First-principles data

revPBE gives Fe2PI (P-6m2) a density of electronic states g(E) within roughly 0.2 eV on either side of the Fermi level of 1.068 states/eV per atom, a ⟨v$_F$⟩ of 2.322 10⁵ m/s, a spin polarization around the Fermi energy of -35.41 % and a highest spin magnetic moment among all atomic sites of 2.090 μ_B. PBE gives monoclinic Ni$_3$Sn$_2$Bi$_2$ (Cm) (+3% uniaxial deformation along [100], cell otherwise fixed) a density of electronic states g(E) within roughly 0.2 eV on either side of the Fermi level of 0.542 states/eV per atom, an elastic strain energy of 7.383 meV atom⁻¹ and a tension-positive uniaxial stress of 3.519 GPa. r2SCAN+SOC gives PtSn4-type IrSn$_4$ ((001) plane strained biaxially by -1.5%) (remark: doubtful) a density of electronic states g(E) within roughly 0.2 eV on either side of the Fermi level of 0.394 states/eV per atom. r²SCAN predicts that hexagonal zirconium trichloride (P6$_3$/mcm) (+1.5% [1-100] uniaxial strain) (remark: doubtful) has a density of electronic states g(E) within roughly 0.2 eV on either side of the Fermi level of 0.278 states/eV per atom.